Calculated properties

Task: estimate the DFT-PBEsol result for Hf2SbS in R3m (remark: without LO-TO splitting).
Answer: top zone-centre optical mode 346 cm^-1

Q: What does DFT-r2SCAN give for cubic perovskite BaNbO3 (under 15 GPa) (remark: without LO-TO splitting)?
A: The top zone-centre optical mode is 626 cm^-1.